Simulation summary

* RbCuSb2Se4·H2O (Pnma): r2SCAN shifted to the HSE06 gap calculated E_onset − Eg 0.42 eV, direct absorption onset at α = 10 μm⁻¹ 2.10 eV, direct absorption coefficient at 589 nm 10 per μm, ideal solar cell efficiency for a 0.5 μm thick absorber with direct absorption only 22.1 %
* CaTiOsO6 (C2): r2SCAN shifted to the HSE06 gap calculated E_onset − Eg 0.03 eV, direct absorption onset at α = 10 μm⁻¹ 1.51 eV, direct absorption coefficient at 589 nm 0.70 per μm, ideal solar cell efficiency for a 0.5 μm thick absorber with direct absorption only 28.8 %
* Nb3SeBr3Cl4 (P3m1): r2SCAN+rVV10 shifted to the HSE06 gap calculated E_onset − Eg 0.00 eV, direct absorption onset at α = 10 μm⁻¹ 1.82 eV, direct absorption coefficient at 589 nm 6.7 per μm, ideal solar cell efficiency for a 0.5 μm thick absorber with direct absorption only 26.0 %
* Bi4MgO9 (P2/c): r2SCAN shifted to the HSE06 gap calculated E_onset − Eg 0.19 eV, direct absorption onset at α = 10 μm⁻¹ 2.91 eV, direct absorption coefficient at 589 nm 0.00 per μm, ideal solar cell efficiency for a 0.5 μm thick absorber with direct absorption only 9.7 %